r2SCAN on r2SCAN+rVV10 geometries gives a surface Al atom (bonded to 3 O, and to Cl of the adsorbate; 0.2 Å below the adsorbate-free surface's top heavy atom) beside reacted HfCl4 (split into Cl3Hf (on Al and O) and Cl (on Al)) on Al₂O₃ (amorphous, bare surface) (coverage = 0.90/nm2) (remark: one small patch, and a learned potential made the glass; other products may be lower) a Q_Bader of Al (ground state) of 2.46 e and a net Bader charge of the core-ionized aluminum atom, core-hole charge included of 2.86 e.